PET-OMAD-S (machine-learned potential) gives wurtzite ZnTe in P63mc a bulk modulus of 48 GPa. Measurements on ZnTe (zincblende, F-43m) find a bulk modulus of 51 GPa. MACE-MPA-0+D3(BJ) (machine-learned potential) gives BiSb5Se6 in P3m1 a bulk modulus of 42 GPa. SevenNet-0 (machine-learned potential) predicts that L12 Pt3Fe (remark: not the ground state) has a bulk modulus of 262 GPa. GFN1-xTB (tight binding) gives hexagonal W2MoSnS8 in P-6m2 (remark: doubtful: it relaxed to a cell whose proportions differ from the given one's by over 8%) a bulk modulus of 68 GPa.